First-principles data

Within SevenNet-0 (machine-learned potential), SrRb2F2I2 (I4/mmm) is found to have a G_VRH of 10.83 GPa, an isotropic Young's modulus in the Voigt–Reuss–Hill (VRH) scheme of 27.33 GPa, a C11 of 52.18 GPa, a C12 of 18.07 GPa, a C13 of 7.07 GPa and a C33 of 22.36 GPa. WOs2Ni (P4/mmm) (on the lattice of WFe2Ni) was studied in MACE-MPA-0 (machine-learned potential), where its G_VRH equals 276.0 GPa, its isotropic Young's modulus in the Voigt–Reuss–Hill (VRH) scheme equals 738.1 GPa, its C11 equals 1039 GPa, its C12 equals 527.3 GPa, its C13 equals 672.3 GPa and its C33 equals 996.7 GPa. CrNbP (P-62m) was studied in MACE-MPA-0 (machine-learned potential), where its G_VRH equals 108.7 GPa, its isotropic Young's modulus in the Voigt–Reuss–Hill (VRH) scheme equals 287.1 GPa, its C11 equals 414.7 GPa, its C12 equals 174.7 GPa, its C13 equals 225.2 GPa and its C33 equals 324.3 GPa. Within MACE-MPA-0 (machine-learned potential), Al2RhIr2MnZr2 (P-4m2) is found to have a G_VRH of 47.57 GPa, an isotropic Young's modulus in the Voigt–Reuss–Hill (VRH) scheme of 130.6 GPa, a C11 of 262.8 GPa, a C12 of 95.67 GPa, a C13 of 163.5 GPa and a C33 of 175.6 GPa. Within PET-OMAD-S+D3(BJ) (machine-learned potential), AlGaSe2 (P-6m2) is found to have a G_VRH of 22.92 GPa, an isotropic Young's modulus in the Voigt–Reuss–Hill (VRH) scheme of 57.44 GPa, a C11 of 95.09 GPa, a C12 of 29.46 GPa, a C13 of 14.65 GPa and a C33 of 56.69 GPa. Within PET-MAD-S 1.6 (machine-learned potential), Nb2MgB6 (P6/mmm) is found to have a G_VRH of 179.8 GPa, an isotropic Young's modulus in the Voigt–Reuss–Hill (VRH) scheme of 409.2 GPa, a C11 of 457.0 GPa, a C12 of 48.06 GPa, a C13 of 90.12 GPa and a C33 of 332.1 GPa. Within PET-OMat-S (machine-learned potential), CrCs2F5 (P4/mmm) is found to have a G_VRH of 12.08 GPa, an isotropic Young's modulus in the Voigt–Reuss–Hill (VRH) scheme of 30.55 GPa, a highest zone-center phonon frequency of the computed cell of 531.9 cm^-1, a Hill-averaged Poisson ratio of 0.264, a polycrystalline longitudinal elastic wave velocity vl of 3.169 km s⁻¹ and an isotropic aggregate VS of 1.795 km s⁻¹. NbZn2Tl (P4/mmm) was studied in PET-MAD-S 1.6 (machine-learned potential), where its G_VRH equals 54.64 GPa, its isotropic Young's modulus in the Voigt–Reuss–Hill (VRH) scheme equals 140.7 GPa, its C11 equals 159.7 GPa, its C12 equals 96.68 GPa, its C13 equals 84.03 GPa and its C33 equals 149.1 GPa. HgPb2S2Cl2 (C2/m) was studied in rev-vdW-DF2, where its G_VRH equals 9.76 GPa, its isotropic Young's modulus in the Voigt–Reuss–Hill (VRH) scheme equals 25.59 GPa, its Hill-averaged Poisson ratio equals 0.311, its polycrystalline longitudinal elastic wave velocity vl equals 2.393 km s⁻¹ and its isotropic aggregate VS equals 1.254 km s⁻¹. Within PET-OMat-S (machine-learned potential), AuNi2CrN (P4/mmm) (remark: not the ground state) is found to have a G_VRH of 74.24 GPa, an isotropic Young's modulus in the Voigt–Reuss–Hill (VRH) scheme of 194.4 GPa, a C11 of 268.1 GPa, a C12 of 135.7 GPa, a C13 of 95.35 GPa and a C33 of 340.3 GPa. Within PBEsol, Fe2TiGe (Fm-3m) (in the HfFe2Ge lattice) (remark: doubtful: differences from other cells or methods may come from unequal k-meshes, smearings or other settings) is found to have a G_VRH of 98.57 GPa, an isotropic Young's modulus in the Voigt–Reuss–Hill (VRH) scheme of 241.5 GPa, a C11 of 286.8 GPa, a C12 of 76.22 GPa and a C44 of 94.34 GPa. Within PET-MAD-S 1.6 (machine-learned potential), Bi2Sc2Cs2S (I4/mmm) is found to have a G_VRH of 15.90 GPa, an isotropic Young's modulus in the Voigt–Reuss–Hill (VRH) scheme of 37.86 GPa, a C11 of 70.41 GPa, a C12 of 17.33 GPa, a C13 of 3.30 GPa and a C33 of 24.25 GPa. Cd2Hg2SeTe3 (Cm) was studied in PET-OMat-S (machine-learned potential), where its G_VRH equals 13.26 GPa, its isotropic Young's modulus in the Voigt–Reuss–Hill (VRH) scheme equals 35.39 GPa, its highest zone-center phonon frequency of the computed cell equals 152.8 cm^-1, its energy relative to the Amm2 ordering equals -0.720 meV per atom, its Hill-averaged Poisson ratio equals 0.334 and its polycrystalline longitudinal elastic wave velocity vl equals 2.877 km s⁻¹. Cu3Au (Pmm2) was studied in EAM (force field), where its G_VRH equals 24.65 GPa, its isotropic Young's modulus in the Voigt–Reuss–Hill (VRH) scheme equals 69.21 GPa, its Hill-averaged Poisson ratio equals 0.404, its polycrystalline longitudinal elastic wave velocity vl equals 3.558 km s⁻¹, its isotropic aggregate VS equals 1.428 km s⁻¹ and its Debye temperature from elastic wave velocities equals 203.2 K. As measured, Cu3Au (Pm-3m) has a Debye temperature of 284 K. As measured, Cu3Au (fcc, Fm-3m) has a Young's modulus of 114.74 GPa (polycrystal). Pt6TiLi (P4/mmm) was studied in PET-OMat-S (machine-learned potential), where its G_VRH equals 96.19 GPa, its isotropic Young's modulus in the Voigt–Reuss–Hill (VRH) scheme equals 248.7 GPa, its C11 equals 294.9 GPa, its C12 equals 150.1 GPa, its C13 equals 154.7 GPa and its C33 equals 293.8 GPa. Within PET-OMAD-S (machine-learned potential), Sr4GeSeCl2 (P2/m) is found to have a G_VRH of 17.07 GPa, an isotropic Young's modulus in the Voigt–Reuss–Hill (VRH) scheme of 42.11 GPa, a Hill-averaged Poisson ratio of 0.234, a polycrystalline longitudinal elastic wave velocity vl of 3.546 km s⁻¹, an isotropic aggregate VS of 2.091 km s⁻¹ and a Debye temperature from elastic wave velocities of 220.9 K. Ga2Se2S (Cm) (in the Sb2Se2S lattice) was studied in rev-vdW-DF2 (remark: doubtful: a control may not isolate what it is meant to, or may not be quite as described), where its G_VRH equals 9.57 GPa and its isotropic Young's modulus in the Voigt–Reuss–Hill (VRH) scheme equals 23.39 GPa. Al5P4Sb (R3m) was studied in PET-OMat-S (machine-learned potential), where its G_VRH equals 39.88 GPa, its isotropic Young's modulus in the Voigt–Reuss–Hill (VRH) scheme equals 101.0 GPa, its C11 equals 127.0 GPa, its C12 equals 45.27 GPa, its C13 equals 38.65 GPa and its C33 equals 150.7 GPa. CuW9 (Cmmm) was studied in PET-OMat-S (machine-learned potential), where its G_VRH equals 96.16 GPa, its isotropic Young's modulus in the Voigt–Reuss–Hill (VRH) scheme equals 257.7 GPa, its Hill-averaged Poisson ratio equals 0.340, its polycrystalline longitudinal elastic wave velocity vl equals 4.690 km s⁻¹, its isotropic aggregate VS equals 2.309 km s⁻¹ and its Debye temperature from elastic wave velocities equals 307.5 K. FeCo4Sn5 (P4/mmm) was studied in PET-OMat-S (machine-learned potential), where its G_VRH equals 21.22 GPa, its isotropic Young's modulus in the Voigt–Reuss–Hill (VRH) scheme equals 59.99 GPa, its C11 equals 152.3 GPa, its C12 equals 100.4 GPa, its C13 equals 96.06 GPa and its C33 equals 153.4 GPa. LaSr3Se4 (Cmmm) was studied in MACE-MPA-0 (machine-learned potential), where its G_VRH equals 29.07 GPa, its isotropic Young's modulus in the Voigt–Reuss–Hill (VRH) scheme equals 72.05 GPa, its Hill-averaged Poisson ratio equals 0.239, its polycrystalline longitudinal elastic wave velocity vl equals 4.147 km s⁻¹, its isotropic aggregate VS equals 2.429 km s⁻¹ and its Debye temperature from elastic wave velocities equals 257.4 K. Within MACE-MPA-0 (machine-learned potential), AlTlSrSe4 (P4/nbm) is found to have a G_VRH of 14.24 GPa, an isotropic Young's modulus in the Voigt–Reuss–Hill (VRH) scheme of 36.57 GPa, a C11 of 43.41 GPa, a C12 of 21.01 GPa, a C13 of 14.08 GPa and a C33 of 72.41 GPa. Ca6AlSnO2 (Fm-3m) was studied in PET-OMat-S (machine-learned potential), where its G_VRH equals 37.68 GPa, its isotropic Young's modulus in the Voigt–Reuss–Hill (VRH) scheme equals 90.71 GPa, its C11 equals 85.90 GPa, its C12 equals 33.58 GPa, its C44 equals 48.13 GPa and its Hill-averaged Poisson ratio equals 0.204. TaZrC2 (P-3m1) was studied in PET-OMat-S (machine-learned potential), where its G_VRH equals 179.6 GPa, its isotropic Young's modulus in the Voigt–Reuss–Hill (VRH) scheme equals 437.7 GPa, its C11 equals 490.0 GPa, its C12 equals 134.8 GPa, its C13 equals 153.5 GPa and its C33 equals 467.0 GPa. VAu5As (P4/mmm) was studied in PBEsol (remark: not the ground state), where its G_VRH equals 29.47 GPa, its isotropic Young's modulus in the Voigt–Reuss–Hill (VRH) scheme equals 82.27 GPa, its C11 equals 160.9 GPa, its C12 equals 115.0 GPa, its C13 equals 119.5 GPa and its C33 equals 155.5 GPa. Within MACE-MPA-0 (machine-learned potential), Pd3NbGe2 (P63/mmc) is found to have a G_VRH of 28.93 GPa, an isotropic Young's modulus in the Voigt–Reuss–Hill (VRH) scheme of 81.88 GPa, a C11 of 217.0 GPa, a C12 of 186.2 GPa, a C13 of 106.4 GPa and a C33 of 228.3 GPa. Chevrel-phase Mo3Te4 was studied in r2SCAN, where its G_VRH equals 14.50 GPa, its isotropic Young's modulus in the Voigt–Reuss–Hill (VRH) scheme equals 38.34 GPa, its C11 equals 60.60 GPa, its C12 equals 20.26 GPa, its C13 equals 28.29 GPa and its C33 equals 49.16 GPa. Within MACE-MPA-0 (machine-learned potential), Fe6Ga2N (Fm-3m) (remark: doubtful: the cell is unstable against strain in DFT) is found to have a G_VRH of 53.90 GPa, an isotropic Young's modulus in the Voigt–Reuss–Hill (VRH) scheme of 147.2 GPa, a C11 of 212.8 GPa, a C12 of 166.8 GPa, a C44 of 94.21 GPa and a Hill-averaged Poisson ratio of 0.365. Within MACE-MPA-0 (machine-learned potential), CdBi2O6 (C2/m) is found to have a G_VRH of 32.35 GPa, an isotropic Young's modulus in the Voigt–Reuss–Hill (VRH) scheme of 86.28 GPa, a Hill-averaged Poisson ratio of 0.334, a polycrystalline longitudinal elastic wave velocity vl of 3.903 km s⁻¹, an isotropic aggregate VS of 1.951 km s⁻¹ and a Debye temperature from elastic wave velocities of 273.0 K. AlScAgLiSe4 (Aem2) was studied in PET-MAD-S 1.6 (machine-learned potential), where its G_VRH equals 9.98 GPa, its isotropic Young's modulus in the Voigt–Reuss–Hill (VRH) scheme equals 27.62 GPa, its highest zone-center phonon frequency of the computed cell equals 391.6 cm^-1, its energy relative to the I-4 ordering equals 55.26 meV per atom, its Hill-averaged Poisson ratio equals 0.384 and its polycrystalline longitudinal elastic wave velocity vl equals 3.603 km s⁻¹. Al5IrNiCo2Ru (Amm2) was studied in MACE-MPA-0 (machine-learned potential), where its G_VRH equals 104.8 GPa, its isotropic Young's modulus in the Voigt–Reuss–Hill (VRH) scheme equals 267.6 GPa, its Hill-averaged Poisson ratio equals 0.277, its polycrystalline longitudinal elastic wave velocity vl equals 6.530 km s⁻¹, its isotropic aggregate VS equals 3.627 km s⁻¹ and its Debye temperature from elastic wave velocities equals 516.8 K. Within PBEsol, GaBPAs (Pmm2) is found to have a G_VRH of 74.32 GPa, an isotropic Young's modulus in the Voigt–Reuss–Hill (VRH) scheme of 181.0 GPa, a Hill-averaged Poisson ratio of 0.217, a HV (empirical estimate) of 11.22 GPa, a polycrystalline longitudinal elastic wave velocity vl of 6.645 km s⁻¹ and an isotropic aggregate VS of 3.993 km s⁻¹.